Crystal & Case & Functional & Remark & d(Cl–Cl) [Å] & Distance from adsorbate Cl to the bonded surface O atom [Å] & Distance from adsorbate Cl to the bonded surface Zr atom [Å] & Δz above the uppermost heavy atom of the adsorbate-free surface [Å] \\
\hline
hydroxylated monoclinic ZrO2(-111), with 4.5 bridging OH per nm² & Cl atom (bonded to Cl, and to O and Zr of the surface) of intact adsorbed Cl2, coverage 0.75 per nm² & r²SCAN+rVV10 & at best metastable, as a reacted form is lower; a bond of the surface opens & 2.34 & 1.97 & 3.06 & 0.9 \\